First-principles data

We ran hybrid DFT (HSE06) on B2 ZrCo [Pm-3m] and found that its site-resolved spin magnetic moment of Zr is 0.38 Bohr magnetons and its site-resolved spin magnetic moment of Co is 1.81 Bohr magnetons.